{"formula": "MgGe2Bi2", "sg": "I4/mmm", "xc": "r2SCAN+rVV10", "density [g/cm³]": 7.46, "energy above competing phases [meV/atom]": 310, "cohesive energy [eV/atom]": 2.80, "states at Fermi level [per eV per atom]": 0.42}
{"formula": "As1 Ga1 O5 Si1", "sg": "#63", "xc": "r2SCAN+rVV10", "volume [Å³ per atom]": 17.3}
{"formula": "As4 Ba1 Ga2 La2", "sg": "#15", "xc": "DFT (r2SCAN)", "net moment [μB per atom]": 0.00}
{"formula": "O2 Te1", "sg": "#11", "case": "(010) surface", "xc": "r2SCAN+D4", "surface energy [J/m²]": 0.30}
{"formula": "B9 Be1 H3 O16", "sg": "#1", "xc": "DFT (r2SCAN)", "volume [Å³ per atom]": 7.1}
{"formula": "C3 Mo2 Ta2", "sg": "#139", "xc": "DFT (r2SCAN)", "shear modulus [GPa]": 193, "Young's modulus [GPa]": 478}
{"formula": "Mg1 Mn1 Se6 Ta2", "sg": "#44", "xc": "r2SCAN+rVV10", "energy of formation [eV per atom]": -0.99}
{"formula": "Mn1 Ni1 Te3", "sg": "#166", "xc": "r2SCAN+rVV10", "remark": "the magnetic order is undecided", "net moment [μB per atom]": 0.69}